First-principles data

PBEsol run on MgAu2Sn (P4/mmm) finished: heat of formation = -0.33 eV atom⁻¹
PBEsol run on HfZr3Zn4 (Im-3m) finished: heat of formation = -0.28 eV atom⁻¹
r2SCAN+D3(BJ)-ATM run on Li2In2S3Se (C2) (remark: doubtful: it includes the strain energy of another functional's geometry) finished: heat of formation = -1.16 eV atom⁻¹
r2SCAN run on Na2Ga2S3Se (C2) finished: heat of formation = -1.12 eV atom⁻¹
optB88-vdW run on Fe2Co3Sn (P-3m1) (remark: doubtful: it includes the strain energy of another functional's geometry) finished: heat of formation = 0.03 eV atom⁻¹
HSE06 run on LaAuZn2Sn (I4mm) (remark: doubtful: it includes the strain energy of another functional's geometry) finished: heat of formation = -0.60 eV atom⁻¹
SevenNet-0 (machine-learned potential) run on Zr4B2SbS (P-6m2) finished: heat of formation = -0.99 eV atom⁻¹
BEEF-vdW run on ZrZnGa (C2/m) finished: heat of formation = -0.45 eV atom⁻¹
r2SCAN run on TiZrAg (I4mm) finished: heat of formation = -0.06 eV atom⁻¹
r2SCAN run on Ta5Ni2 (I4/mmm) finished: heat of formation = -0.11 eV atom⁻¹
AM05 run on Sc2RuCo (P4/mmm) finished: heat of formation = -0.40 eV atom⁻¹
SevenNet-l3i5+D3(BJ) (machine-learned potential) run on SeAs2O6F2 (P-3) finished: heat of formation = -1.08 eV atom⁻¹
PBEsol run on CsInI2 (R-3m) finished: heat of formation = -1.10 eV atom⁻¹
r2SCAN+D3(BJ) run on TiSn2Se6 (P-31m) finished: heat of formation = -0.66 eV atom⁻¹
optB86b-vdW run on LuYRu2Si2 (P4mm) finished: heat of formation = -0.79 eV atom⁻¹
PET-OMAD-S (machine-learned potential) run on CdZn5STe4Se (Cm) finished: heat of formation = -0.47 eV atom⁻¹
BEEF-vdW run on SrMgRh2Ge2 (P-3m1) finished: heat of formation = -0.67 eV atom⁻¹
PBEsol run on BaAuSi (P63/mmc) finished: heat of formation = -0.62 eV atom⁻¹
PET-OMAD-S (machine-learned potential) run on Hf2TiCN2 (I4/mmm) finished: heat of formation = -1.66 eV atom⁻¹
HSE06 run on SrZrRhAl (F-43m) finished: heat of formation = -0.19 eV atom⁻¹
PBEsol run on B2NP (Pmn2_1) finished: heat of formation = -0.42 eV atom⁻¹
PET-OMAD-S (machine-learned potential) run on ScGaAl2N4 (Cmmm) finished: heat of formation = -1.17 eV atom⁻¹
PBEsol run on SrN3Cl (P2_1/m) finished: heat of formation = -0.97 eV atom⁻¹
r2SCAN run on BaCaOsO6 (P3) finished: heat of formation = -2.04 eV atom⁻¹
HSE06 run on Sc2GeTe (R-3m) (remark: doubtful: it includes the strain energy of another functional's geometry) finished: heat of formation = -1.19 eV atom⁻¹
PET-OMat-S (machine-learned potential) run on In4P2BiSb (P3m1) finished: heat of formation = -0.06 eV atom⁻¹
r2SCAN run on Hf3TiC2N2 (P4mm) finished: heat of formation = -1.53 eV atom⁻¹
PET-OMAD-S (machine-learned potential) run on Ti2CuAl (Amm2) finished: heat of formation = -0.20 eV atom⁻¹
r2SCAN run on In5AlN6 (R3) finished: heat of formation = -0.33 eV atom⁻¹
PET-OMAD-S (machine-learned potential) run on Pb2CaBiBr2Cl (P4/mmm) finished: heat of formation = -0.94 eV atom⁻¹
r2SCAN run on CuP2 (P21/c) finished: heat of formation = -0.17 eV atom⁻¹; vs measured: formation enthalpy = -121 kJ/mol (298 K)
MACE-MPA-0 (machine-learned potential) run on SrPbTi2SnO8 (Cm) finished: heat of formation = -2.61 eV atom⁻¹